- Mg3Pt2Ag intermetallic (space group Cmmm): DFT-r2SCAN (remark: elastically unstable) density 9.71 g/cc
- strontium magnesium platinum oxide Sr2MgPtO6 (space group Fm-3m): DFT-r2SCAN density 6.63 g/cc
- lanthanum nickel zinc arsenide La2Ni3ZnAs4 (space group P-4m2): DFT-r2SCAN density 7.70 g/cc
- LaAlGeO5 (space group C2/c): DFT-r2SCAN (remark: elastically unstable) density 5.52 g/cc
- uranium copper arsenide U2Cu4As5 (space group I4/mmm): DFT-r2SCAN density 9.32 g/cc
- LaMgAg2Au4 intermetallic (space group R-3m): DFT-r2SCAN (remark: elastically unstable) density 11.9 g/cc
- V3O4F2 (space group P2_1): r2SCAN+U density 4.44 g/cc
- Y2FeAu intermetallic (space group P4/mmm): DFT-r2SCAN density 8.10 g/cc
- MnIrZnGa (space group F-43m): DFT-r2SCAN (remark: elastically unstable) density 11.5 g/cc
- Fe2(C2O4)(HPO4)2·4H2O (space group P2_1/c): r2SCAN+U+rVV10 density 2.57 g/cc
- K4P2O7 (space group P6_3/mmc): DFT-r2SCAN density 2.43 g/cc; vs expt.: K4P2O7 (phase not stated): density = 2.33 g/cm³
- C5H4BaN2O5 (space group P-1): r2SCAN+rVV10 density 2.85 g/cc
- SrLaAsO (space group Pmc2_1): r2SCAN+rVV10 (remark: elastically unstable) density 4.82 g/cc
- CoSn2 (space group C2/m): DFT-r2SCAN density 8.46 g/cc
- indium vanadium selenide InV4Se8 (space group F-43m): DFT-r2SCAN density 5.44 g/cc
- Bi3PS3 (space group P2_1/m): r2SCAN+rVV10 density 6.75 g/cc
- SmCo2In intermetallic (space group Pmma): DFT-r2SCAN density 8.49 g/cc
- Sr2Zn3GaSn4 intermetallic (space group P-4m2): DFT-r2SCAN (remark: elastically unstable) density 6.13 g/cc
- Y2NiGa10 intermetallic (space group I4/mmm): DFT-r2SCAN density 6.58 g/cc
- AlSnBrCl4 (space group C2/m): r2SCAN+rVV10 density 2.68 g/cc
- C12H8CdCl2N2 (space group C2/c): r2SCAN+rVV10 (remark: elastically unstable) density 2.07 g/cc
- calcium platinum aluminum silicide Ca2Pt4AlSi3 (space group P-4m2): DFT-r2SCAN (remark: elastically unstable) density 9.18 g/cc
- Y2Co3Si5 (space group Ibam): DFT-r2SCAN density 5.60 g/cc
- Ti2CrNi9 intermetallic (space group P4/mmm): DFT-r2SCAN density 8.30 g/cc
- ytterbium platinum silicide YbPt2Si2 (space group I4/mmm): DFT-r2SCAN (remark: elastically unstable) density 12 g/cc
- Ce3B2N4 (space group Immm): DFT-r2SCAN density 7.10 g/cc; vs expt.: density = 6.86 g/cm³ (orthorhombic, single crystal, calculated from X-ray cell)
- strontium zinc tin silicide SrZn2SnSi (space group I4mm): DFT-r2SCAN density 5.57 g/cc
- Pd4Ag3Bi intermetallic (space group I4/mmm): DFT-r2SCAN (remark: elastically unstable) density 11.7 g/cc
- Sr4GeS5 (space group I4): r2SCAN+rVV10 density 3.69 g/cc
- La2Cu4AgSn3 intermetallic (space group P-4m2): DFT-r2SCAN density 7.88 g/cc
- scandium tin arsenide Sc6Sn2As (space group P-62m): DFT-r2SCAN density 4.80 g/cc
- YVO2(SeO3)2 (space group Aem2): DFT-r2SCAN density 4.57 g/cc; vs expt.: YVO2(SeO3)2 (phase not stated): density = 4.571 g/cm³ (orthorhombic, space group Amb2 setting, X-ray diffraction)